Computed values

W-Cr-Fe compound WCrFe [No. 74], $\mathrm{Nb_{W}}$, 1 in every 12 substituted by PBEsol => electronic DOS in a window of about ±0.4 eV centered on the Fermi energy 1.203 states/eV per atom
ordered Ta$_{0.4375}$Nb$_{0.5625}$ [No. 221], neutral $\mathrm{V_{Nb}}$ (next to 1 Nb and 7 Ta), supercell of 32 atoms by HISS => electronic DOS in a window of about ±0.4 eV centered on the Fermi energy 0.995 states/eV per atom
calcium chromium nickel arsenide (CaCrNiAs$_{2}$) [No. 119], $\mathrm{W_{Cr}}$, 1 in every 5 substituted by WC => electronic DOS in a window of about ±0.4 eV centered on the Fermi energy 0.535 states/eV per atom, degree of spin polarisation around E$_{F}$ 38.44 %, cell spin magnetic moment 9.807 μ_B, largest local spin magnetic moment μ$_{spin}$ 2.728 μ_B
titanium manganese chromium oxide (TiMnCrO$_{6}$) [No. 149] by LDA (remark: not the ground state) => electronic DOS in a window of about ±0.4 eV centered on the Fermi energy 0.415 states/eV per atom, degree of spin polarisation around E$_{F}$ 67.36 %, largest local spin magnetic moment μ$_{spin}$ 2.315 μ_B
tantalum sulfide (TaS$_{2}$) [No. 166] by GAM => electronic DOS in a window of about ±0.4 eV centered on the Fermi energy 0.447 states/eV per atom
Nb-Co-Ni compound NbCo$_{4}$Ni [No. 216], $\mathrm{Hf_{Nb}}$, 1 in every 4 substituted by mBEEF => electronic DOS in a window of about ±0.4 eV centered on the Fermi energy 0.931 states/eV per atom, degree of spin polarisation around E$_{F}$ -54.95 %, largest local spin magnetic moment μ$_{spin}$ 1.626 μ_B
hcp Co, $\mathrm{Be_{Co}}$, 1 in every 36 substituted by TM => electronic DOS in a window of about ±0.4 eV centered on the Fermi energy 0.923 states/eV per atom, degree of spin polarisation around E$_{F}$ -64.43 %, largest local spin magnetic moment μ$_{spin}$ 1.672 μ_B
MgCuAs [P3m1], neutral Cu vacancy (10-fold site), 54-atom cell by LDA (remark: doubtful: the average over energy may be far from the value at the Fermi level itself, and can even change the other way) => electronic DOS in a window of about ±0.4 eV centered on the Fermi energy 0.093 states/eV per atom